First-principles data

r²SCAN+rVV10 gives AlN (wurtzite), Nd content 16.7% of cation sites (zero stress, one Al₄₀Nd₈N₄₈ special quasirandom structure (SQS), single-domain) a clamped-ion piezoelectric constant e33 of -0.60 C/m², an internal-strain part of the piezoelectric constant e33 of 1.91 C/m² and a clamped-ion elastic constant C33 of 408 GPa.